Simulation summary

Q: What does r²SCAN-D4//ωB97X-D3(BJ) give for the gas-phase dissociative electron attachment e⁻ + ZrCl3(SMe) → ZrCl2(SMe)⁻ (rearranged) + Cl (remark: not checked against measurements; a ground state's spin is unsure)?
A: The minimum energy thermochemically required for the reaction at 0 K is 3.68 eV.

Q: What does transition-state theory on HSE06-D3(BJ)//r²SCAN+rVV10 give for Ge2H6 adsorbed on Si(100)-2×1:H, with a single H on every dimer atom (supercell area 1.18 nm², p_gas = 10 Pa) (remark: not checked against measurements)?
A: The log10 of the equilibrium fractional coverage by the intact molecule at 250 °C, ignoring reactions is -7.4.

Task: estimate the detailed balance with unit sticking on RPBE//rev-vdW-DF2 result for SiF2 adsorbed on Si-terminated IrSi(011) (axes b < a < c) (remark: the same calculation in rev-vdW-DF2 missed its lab check on binding energies).
Answer: log10 of the rate constant for desorption in s⁻¹ at 200 °C -6.5, log10 of the rate constant for desorption in s⁻¹ at 300 °C -2.4 and log10 of the rate constant for desorption in s⁻¹ at 400 °C 0.4

Q: What does r2SCAN meta-GGA give for lanthanum-doped wurtzite GaN (16.7% of cation sites) ((0001) layer biaxially strained by -3%, one quasi-random Ga40La8N48 structure, one polar domain) (remark: not checked against measurements)?
A: The elastic stiffness constant C11 is 287 GPa, the elastic stiffness constant C12 is 156 GPa, the elastic stiffness constant C13 is 114 GPa, the elastic stiffness constant C33 is 319 GPa and the elastic stiffness constant C44 is 59 GPa.

Q: What does DD-PBE0 on HSE06 geometries give for Rh on Ga's site in InGaZnO4 (space group P2/m) (Ga and Zn ordered in rows, charge +1, spin 1/2, about Cs symmetry, nucleus: Ga with 5 O at 1.85 to 2.19 Å, 3.4 Å from the atom with the most spin, mean of 2 alike)?
A: The nuclear quadrupole coupling constant (NQCC) of gallium-69 is -13.3 MHz and the atomic spin population (Voronoi partitioning) is 0.010 electrons.

Q: What does r²SCAN+rVV10//rev-vdW-DF2 give for the surface reaction MoO(ads) → Mo(ads) + O(ads) on hexagonal MoSi2(10-11) with Si termination (remark: this method puts whole depositions too far uphill)?
A: The reaction energy with each species adsorbed separately is 0.46 eV.

Q: What does optB88-vdW//r²SCAN+rVV10 give for the reaction BuSH → SBu* + H* (by S-H scission, on the surface's metal atoms; BuSH = butanethiol) on Mo(110), with half a layer of O in threefold hollows (2×1) (1.12 nm² cell) (remark: r2SCAN+rVV10 missed its lab check on barriers)?
A: The Ea from the adsorbed state is 0.43 eV and the ETS relative to the separated reactants is -0.97 eV.

Q: What does r2SCAN meta-GGA give for the 54 In atoms in amorphous indium gallium oxide with an atomic In:Ga ratio of 3:1 (no defects, quench #4) (remark: not checked against measurements; a learned potential made the glass)?
A: The initial-state σ(ΔEB) of In 1s across atoms is 0.27 eV, the lowest In 1s core-electron binding energy (CEBE) shift from the site average in the initial-state picture is -0.91 eV and the initial-state EB,max − ⟨EB⟩ for the In 1s level of these atoms is 0.57 eV.

Q: What does LAK on r²SCAN geometries give for an In atom (bonded to 6 O; 3.80 Å from the defect) at an O vacancy (charge 0; the missing O was bonded to 2 Ga and 1 Zn; nearest metals Ga at 1.3 Å, Ga at 1.3 Å, Zn at 3.0 Å, Zn at 3.0 Å and Zn at 3.5 Å) in amorphous In-Ga-Zn-O (In:Ga:Zn = 1:3:6) (remark: such values missed their lab check, which had only other elements; a learned potential made the glass; includes a lasting rearrangement of the glass)?
A: The ¹¹⁵In NMR quadrupolar coupling parameter C_Q is -230 MHz.

Task: estimate the RPBE//rev-vdW-DF2 result for RhO(cod) adsorbed on Rh(211) (cod: 1,5-cyclooctadiene) (remark: the same calculation in rev-vdW-DF2 missed its lab check).
Answer: ΔE_form (ref. Rh(s), CH4(g), H2O(g), H2(g)) 9.37 eV

Q: What does HSE06 hybrid DFT give for Cd at the Si position (Cd_{Si}) in 4H-silicon carbide (at a hexagonal (h) Si lattice site, total spin moment 1 μB in the -1 charge state and 0 μB in the -2 charge state) (remark: such barriers missed their lab check, and real ones can be far lower)?
A: The classical electron-capture energy barrier from the crossing of the configuration-coordinate curves, initial charge -1 is 1.27 eV, the electron capture barrier from Marcus theory (initial charge state -1) is 1.61 eV and the Eb (Marcus), hole capture, q = -2 is 0.95 eV.

Q: What does HSE06 on r²SCAN geometries give for an O atom (bonded to 2 In, 1 Ga and 1 Zn; 3.56 Å from the defect) at interstitial H (charge -1; as a hydroxyl; nearest metals Zn at 2.5 Å, In at 2.7 Å, Ga at 2.7 Å, Ga at 2.9 Å and Ga at 3.0 Å) in amorphous In-Ga-Zn-O (In:Ga:Zn = 2:1:2) (remark: such values missed their lab check; a learned potential made the glass; it may ionize in a larger cell; metals trap two of the electrons, and in HSE06 such forms are almost never as stable as charge +1; includes a lasting rearrangement of the glass)?
A: The C_Q(¹⁷O) is 2.44 MHz.

Q: What does ωB97X-D3(BJ) give for gaseous LuOCl⁺ (doublet, cation of: chlorooxolutetium)?
A: The harmonic vibrational wavenumber (mode 1 of 3, in increasing order) is 105 cm-1, the harmonic vibrational wavenumber (mode 2 of 3, in increasing order) is 417 cm-1 and the harmonic vibrational wavenumber (mode 3 of 3, in increasing order) is 634 cm-1.

Q: What does r2SCAN meta-GGA give for Ba on In's site in bixbyite In2O3 (space group Ia-3) (on the 8a site with 6 O neighbours at a mean 2.18 Å)?
A: The unpaired-electron count n_unp at a net charge of 0 is 1 and the unpaired-electron count n_unp at a net charge of -1 is 0.0.

Q: What does ωB97M-V/SMD//B3LYP-D4 give for transition state 1 in the aqueous-phase Ga–N scission of the GaN model cluster Ga(OH)2(H2O)-NH2 by HBr (3 further explicit waters, etchant at 1 mol/L, its parts already together, a path on which the metal first binds the new group; at this point: Ga-Br forms)?
A: The Wiberg bond index of the Ga–N bond to the leaving group is 0.45, the intrinsic atomic orbital (IAO) charge on the Ga center is 1.27 e, the IAO charge on the leaving N is -0.77 e and the WBI(Ga–Br, forming) is 0.32.

Task: estimate the r2SCAN meta-GGA result for an O atom (bonded to 2 Ga and 2 Zn; to 2 Ga and 1 Zn without the defect; 2.68 Å from the defect) at interstitial H (charge -1; as a hydroxyl; nearest metals Ga at 2.4 Å, Ga at 2.5 Å, Zn at 2.6 Å, Zn at 2.7 Å and In at 2.8 Å) in amorphous In-Ga-Zn-O (In:Ga:Zn = 1:3:2) (remark: such values missed their lab check; a learned potential made the glass; metals trap two of the electrons, and in HSE06 such forms are almost never as stable as charge +1).
Answer: C_Q(¹⁷O) -2.99 MHz and quadrupole asymmetry parameter η 0.18